Calculations on AlPSe<sub>4</sub> in No. 15 with r2SCAN+rVV10 yield an energy above the ground-state hull of 18 meV atom⁻¹, a cohesive energy (E<sub>coh</sub>) of 3.47 eV atom⁻¹ and a mass density of 3.70 g/cm^3.
With r2SCAN+rVV10, we obtain for Se<sub>4</sub>Tl<sub>2</sub>UY in No. 10 a nearest-neighbour Y–Se distance of 2.88 Å, a nearest-neighbour U–Se distance of 2.93 Å and a nearest-neighbour Tl–Se distance of 3.28 Å.
With r2SCAN+rVV10, we obtain for Sr2BiGaS5 in Cmc21 a volume of 24.2 Å³ per atom.
Calculations on SrNiRhAl5 in Imm2 with r²SCAN yield a N_4d(E<sub>F</sub>) of Sr in states/(eV·Sr atom) of 0.36, a N_3d(E<sub>F</sub>) of Ni in states/(eV·Ni atom) of 0.35, a N_4d(E<sub>F</sub>) of Rh in states/(eV·Rh atom) of 0.40 and a N_3p(E<sub>F</sub>) of Al in states/(eV·Al atom) of 0.33.